## TaTe4 in #130, F_i
r2SCAN+rVV10 results
single-atom fluorine binding energy in the host: 2.02 eV
V(host + one F atom) − V(host): -8.3 Å3
change in total cell magnetisation on addition of one fluorine atom: 0.00 μ_B

## Lu2ZrO5 in Cmcm, interstitial F
r2SCAN results
single-atom fluorine binding energy in the host: 1.16 eV
V(host + one F atom) − V(host): -3.9 Å3
change in total cell magnetisation on addition of one fluorine atom: 1 μ_B

## ScNi4Ge2 in #136, F_i
r2SCAN results
single-atom fluorine binding energy in the host: 1.85 eV
V(host + one F atom) − V(host): 8.4 Å3
change in total cell magnetisation on addition of one fluorine atom: 0.00 μ_B

## V4GaC3 in #194, F_i
r2SCAN results
single-atom fluorine binding energy in the host: 1.33 eV
V(host + one F atom) − V(host): 7.6 Å3
change in total cell magnetisation on addition of one fluorine atom: 0.00 μ_B

## Zr3Ge in #86, F_i
r2SCAN results
single-atom fluorine binding energy in the host: 4.03 eV
V(host + one F atom) − V(host): 7.8 Å3
change in total cell magnetisation on addition of one fluorine atom: 0.39 μ_B

## HfZr5N3 in Cmmm, interstitial F
r2SCAN results
single-atom fluorine binding energy in the host: 3.52 eV
V(host + one F atom) − V(host): 0.5 Å3
change in total cell magnetisation on addition of one fluorine atom: 0.00 μ_B

## Hf5Si3N in P63/mcm, interstitial F
r2SCAN results
remark: with one N atom pushed out of its site, with the framework broken
single-atom fluorine binding energy in the host: 1.87 eV

## Mo2Si in #140, F_i
r2SCAN results
single-atom fluorine binding energy in the host: -0.14 eV
V(host + one F atom) − V(host): 12.6 Å3
change in total cell magnetisation on addition of one fluorine atom: 0.00 μ_B

## gamma-Ca2SiO4 in #62, F_i
r2SCAN results
remark: may include the filling of a band
single-atom fluorine binding energy in the host: 1.33 eV

## Ni2Pt3 in P-1, interstitial F
r2SCAN results
single-atom fluorine binding energy in the host: 0.18 eV
V(host + one F atom) − V(host): 13.1 Å3
change in total cell magnetisation on addition of one fluorine atom: 0.89 μ_B

## GaZr4N3 in #194, F_i
r2SCAN results
single-atom fluorine binding energy in the host: 3.23 eV
V(host + one F atom) − V(host): 5.4 Å3
change in total cell magnetisation on addition of one fluorine atom: 0.00 μ_B

## ordered In0.125Ga0.875Sb in #216, F_i
r2SCAN results
single-atom fluorine binding energy in the host: 2.33 eV
V(host + one F atom) − V(host): 2.1 Å3
change in total cell magnetisation on addition of one fluorine atom: 0.00 μ_B

## HgCd5O6 in C2/m, interstitial F
r2SCAN results
remark: with the framework broken
single-atom fluorine binding energy in the host: -0.03 eV

## Ta3AlC in Cmcm, interstitial F
r2SCAN results
single-atom fluorine binding energy in the host: 1.39 eV
V(host + one F atom) − V(host): 8.1 Å3
change in total cell magnetisation on addition of one fluorine atom: 0.00 μ_B

## Ti4N3 in #166, F_i
r2SCAN results
remark: with one N atom pushed out of its site, with the framework broken
single-atom fluorine binding energy in the host: 3.18 eV

## Zr5C3N2 in R-3m, interstitial F
PBEsol results
single-atom fluorine binding energy in the host: 0.28 eV
V(host + one F atom) − V(host): 10.9 Å3
change in total cell magnetisation on addition of one fluorine atom: 0.00 μ_B

## ZnTi4N3 in #194, F_i
r2SCAN results
single-atom fluorine binding energy in the host: 3.60 eV
V(host + one F atom) − V(host): 3.6 Å3
change in total cell magnetisation on addition of one fluorine atom: 0.00 μ_B

## ε-Ni3N, F_i
r2SCAN results
single-atom fluorine binding energy in the host: 0.15 eV
V(host + one F atom) − V(host): 13.1 Å3
change in total cell magnetisation on addition of one fluorine atom: 0.00 μ_B

## LaNi4Si in #65, F_i
r2SCAN results
single-atom fluorine binding energy in the host: 2.49 eV
V(host + one F atom) − V(host): 8.7 Å3
change in total cell magnetisation on addition of one fluorine atom: 0.00 μ_B

## Pd6SnSb in #123, F_i
r2SCAN results
single-atom fluorine binding energy in the host: 0.34 eV
V(host + one F atom) − V(host): 21.7 Å3
change in total cell magnetisation on addition of one fluorine atom: 0.00 μ_B

## thortveitite-type Sc2Ge2O7 in #12, F_i
r2SCAN results
single-atom fluorine binding energy in the host: 0.36 eV
V(host + one F atom) − V(host): -4.9 Å3
change in total cell magnetisation on addition of one fluorine atom: 1 μ_B

## CoAl4 in #65, F_i
r2SCAN results
remark: with a doubt in its output
single-atom fluorine binding energy in the host: 2.82 eV

## fluorite-type CoSi2 in #225, F_i
r2SCAN results
remark: with the framework broken
single-atom fluorine binding energy in the host: -0.37 eV

## GaTi8N4 in #87, F_i
r2SCAN results
single-atom fluorine binding energy in the host: 2.78 eV
V(host + one F atom) − V(host): 8.3 Å3
change in total cell magnetisation on addition of one fluorine atom: 0.00 μ_B

## Ga2SiTe in #122, F_i
r2SCAN results
remark: may include the filling of a band
single-atom fluorine binding energy in the host: 2.15 eV

## TaNb4C4 in I4/m, interstitial F
PBEsol results
remark: with one C atom pushed out of its site
single-atom fluorine binding energy in the host: 1.86 eV
V(host + one F atom) − V(host): 6.8 Å3

## MnFe2Sn3 in Cmmm, interstitial F
r2SCAN results
remark: with a doubt in its output
single-atom fluorine binding energy in the host: 3.32 eV

## V5C2 in C2/c, interstitial F
r2SCAN results
single-atom fluorine binding energy in the host: 1.51 eV
V(host + one F atom) − V(host): 6.1 Å3
change in total cell magnetisation on addition of one fluorine atom: 0.00 μ_B

## Ta4N5 in I4/m, interstitial F
LDA results
single-atom fluorine binding energy in the host: 0.09 eV
V(host + one F atom) − V(host): 5.3 Å3
change in total cell magnetisation on addition of one fluorine atom: 0.00 μ_B

## MnCo7 in #225, F_i
r2SCAN results
single-atom fluorine binding energy in the host: -0.22 eV
V(host + one F atom) − V(host): 13.8 Å3
change in total cell magnetisation on addition of one fluorine atom: 0.72 μ_B

## MgZr4N5 in #87, F_i
r2SCAN results
single-atom fluorine binding energy in the host: 0.66 eV
V(host + one F atom) − V(host): 11.4 Å3
change in total cell magnetisation on addition of one fluorine atom: 0.00 μ_B

## MgB7 in #74, F_i
r2SCAN results
remark: may include the filling of a band
single-atom fluorine binding energy in the host: 1.49 eV